[PBEsol on r²SCAN+rVV10 geometries] shorted MIM structure with tantalum-terminated TaN(111) plates and a (100)-oriented P42/nmc ZrO2 dielectric, thickness 8 cation planes, lattice fixed to that of the polar phase, pseudocubic notation, in-plane fourfold axis along the long axis of the polar phase, rocksalt TaN electrodes matched to the film, abrupt single-domain (remark: not checked against measurements; an electrode reconstructed; a band edge may be pinned at the Fermi level; an electrode reconstructed in the reference capacitor): two-interface and field contribution to the energy versus the polar capacitor = -0.30 J/m^2